Task: estimate the r2SCAN on HSE06 geometries result for the Ti_Al–Li_Al center in wurtzite AlN (charge +1, spin 1, about C1 symmetry) (remark: the ground state is unsure).
Answer: total spin-up minus spin-down population of the Al atoms -0.01 electrons, total spin-up minus spin-down population of the Li atoms 0.07 electrons, total spin-up minus spin-down population of the N atoms 1.94 electrons and total spin-up minus spin-down population of the Ti atoms 0.00 electrons

Task: estimate the DD-PBE0 on HSE06 geometries result for Re_Al in alpha-Al2O3 (R-3c) (charge -1, spin 1/2, about C1 symmetry).
Answer: total spin-up minus spin-down population of the Al atoms 0.02 electrons, total spin-up minus spin-down population of the O atoms 0.19 electrons and total spin-up minus spin-down population of the Re atoms 0.78 electrons